{"formula": "In5GaSb3As3", "sg": "Cm", "xc": "PBEsol+D3(BJ)", "remark": "doubtful: it includes the strain energy of another functional's geometry", "energy of mixing from In5GaAs6 and In5GaSb6 in the Cm structure [meV/atom]": 14.07}
{"formula": "In5GaSb5As", "sg": "Cm", "xc": "DFT-r2SCAN", "energy of mixing from In5GaAs6 and In5GaSb6 in the Cm structure [meV/atom]": 22.64}
{"formula": "In5GaSbAs5", "sg": "Cm", "xc": "PBEsol+D3(BJ)", "remark": "doubtful: it includes the strain energy of another functional's geometry", "energy of mixing from In5GaAs6 and In5GaSb6 in the Cm structure [meV/atom]": 9.078}